First-principles data

ScAg8Zn2, (110) film, approximately 8 Å thick, indexed in the ordered unit cell, with Cd on the outermost Ag sites by HSE06 → N(E) within ~0.2 eV of EF 0.335 states/eV per atom
V2W5, (001) film, ≈14-Å-thick layer, film plane {310} in the underlying cubic frame by HSE06 → calculated band gap 0.00 eV